Computed values

## moganite (O₂Si), Al on the Si site, 8f lattice site located at 0.17, 0.25, 0.15
r2SCAN with HSE06 band edges results
remark: further charges may be stable
zero-phonon line for electron capture in charge state 0: 5.23 eV
Franck-Condon shift dFC for capture of an electron by a center of charge 0: 1.40 eV
mean phonon energy ħω for electron capture at q = 0: 91 meV
lower bound on the HR factor for electron capture at charge 0: 15.4
classical electron capture barrier ΔEb (initial charge 0): 2.61 eV
vertical emission energy for radiative electron capture by the 0 state: 3.83 eV

## beta-NOTa, W on the Ta site
r2SCAN with HSE06 band edges results
ZPL for capture of a valence-band hole (initial charge state 0): 2.47 eV
E_rel (h⁺ capture at q = 0): 0.41 eV
average phonon energy ⟨ħω⟩ for hole trapping at a defect of charge 0: 81 meV
HR factor S, lower limit (h⁺ capture, charge state 0): 5.0
crossing-point barrier for nonradiative multiphonon hole capture by the center in charge state 0: 2.63 eV
vertical emission energy for radiative hole capture by the 0 state: 2.06 eV

## Al₈As₇Sb (F4̄3m), As-site vacancy, Wyckoff position 24g (0.5, 0.25, 0.25)
r2SCAN with HSE06 band edges results
ZPL for capture of a valence-band hole (initial charge state 0): 1.06 eV
E_rel (h⁺ capture at q = 0): 0.37 eV
average phonon energy ⟨ħω⟩ for hole trapping at a defect of charge 0: 23 meV
HR factor S, lower limit (h⁺ capture, charge state 0): 16.3
crossing-point barrier for nonradiative multiphonon hole capture by the center in charge state 0: 0.32 eV
vertical emission energy for radiative hole capture by the 0 state: 0.69 eV

## WSeS (P-3m1), Se vacancy, site 2d at 1/3 2/3 0.44
r2SCAN+rVV10 with HSE06 band edges results
ZPL for capture of a valence-band hole (initial charge state -2): 0.97 eV
E_rel (h⁺ capture at q = -2): 0.04 eV
vertical emission energy for radiative hole capture by the -2 state: 0.93 eV
emission FWHM at 300 K for hole capture in charge state -2: 0.10 eV

## AlBa₂Se₅Y (P1̄), Ba-on-Y antisite
r2SCAN+rVV10 with HSE06 band edges results
zero-phonon line for electron capture in charge state 0: 1.85 eV
Franck-Condon shift dFC for capture of an electron by a center of charge 0: 0.66 eV
mean phonon energy ħω for electron capture at q = 0: 19 meV
lower bound on the HR factor for electron capture at charge 0: 34.3
classical electron capture barrier ΔEb (initial charge 0): 0.55 eV
vertical emission energy for radiative electron capture by the 0 state: 1.20 eV

## YCuS2 (Pnma), interstitial H
r2SCAN with HSE06 band edges results
zero-phonon line for electron capture in charge state 0: 1.46 eV
Franck-Condon shift dFC for capture of an electron by a center of charge 0: 0.44 eV
mean phonon energy ħω for electron capture at q = 0: 68 meV
classical electron capture barrier ΔEb (initial charge 0): 0.59 eV
vertical emission energy for radiative electron capture by the 0 state: 1.02 eV
emission linewidth at 300 K for electron capture by the 0 charge state: 0.44 eV

## Mg₆O₈Sn (Fm3̄m), native O interstitial
r2SCAN with HSE06 band edges results
remark: further charges may be stable; The perfect crystal gains by a distortion that a defect or a carrier set off in another calculation, so it is probably unstable at 0 K, and these numbers are for the undistorted form
ZPL for capture of a valence-band hole (initial charge state -1): 4.09 eV
E_rel (h⁺ capture at q = -1): 2.62 eV
vertical emission energy for radiative hole capture by the -1 state: 1.46 eV
emission FWHM at 300 K for hole capture in charge state -1: 0.95 eV

## burpalite (CaF₂Na₂O₇Si₂Zr), F-site vacancy, 4e Wyckoff site, (x, y, z) = (0.13, 0.61, 0.52)
r2SCAN with HSE06 band edges results
remark: further charges may be stable
ZPL for capture of a valence-band hole (initial charge state 0): 5.34 eV
E_rel (h⁺ capture at q = 0): 1.24 eV
average phonon energy ⟨ħω⟩ for hole trapping at a defect of charge 0: 53 meV
HR factor S, lower limit (h⁺ capture, charge state 0): 23.5
crossing-point barrier for nonradiative multiphonon hole capture by the center in charge state 0: 3.40 eV
vertical emission energy for radiative hole capture by the 0 state: 4.10 eV

## GaMg₂N₄P (Pmn2₁), Mg-site vacancy
r2SCAN with HSE06 band edges results
zero-phonon line for electron capture in charge state -1: 2.14 eV
Franck-Condon shift dFC for capture of an electron by a center of charge -1: 0.68 eV
mean phonon energy ħω for electron capture at q = -1: 84 meV
lower bound on the HR factor for electron capture at charge -1: 8.1
classical electron capture barrier ΔEb (initial charge -1): 0.78 eV
vertical emission energy for radiative electron capture by the -1 state: 1.45 eV

## C₃N₆Sc₂ (R3̄c), Zr on the Sc site
r2SCAN with HSE06 band edges results
remark: further charges may be stable
ZPL for capture of a valence-band hole (initial charge state -1): 3.57 eV
E_rel (h⁺ capture at q = -1): 1.37 eV
average phonon energy ⟨ħω⟩ for hole trapping at a defect of charge -1: 79 meV
crossing-point barrier for nonradiative multiphonon hole capture by the center in charge state -1: 0.88 eV
vertical emission energy for radiative hole capture by the -1 state: 2.20 eV
emission FWHM at 300 K for hole capture in charge state -1: 0.81 eV

## Li₂O₂Pd (Immm), Pd-on-Li antisite
r2SCAN with HSE06 band edges results
zero-phonon line for electron capture in charge state +1: 1.81 eV
Franck-Condon shift dFC for capture of an electron by a center of charge +1: 0.36 eV
mean phonon energy ħω for electron capture at q = +1: 62 meV
lower bound on the HR factor for electron capture at charge +1: 5.8
classical electron capture barrier ΔEb (initial charge +1): 1.46 eV
vertical emission energy for radiative electron capture by the +1 state: 1.45 eV

## Si2ON2 (Cmc21), Sb on Si's site
r2SCAN with HSE06 band edges results
remark: further charges may be stable
zero-phonon line for electron capture in charge state 0: 3.04 eV
Franck-Condon shift dFC for capture of an electron by a center of charge 0: 1.21 eV
mean phonon energy ħω for electron capture at q = 0: 79 meV
lower bound on the HR factor for electron capture at charge 0: 15.3
classical electron capture barrier ΔEb (initial charge 0): 0.70 eV
vertical emission energy for radiative electron capture by the 0 state: 1.83 eV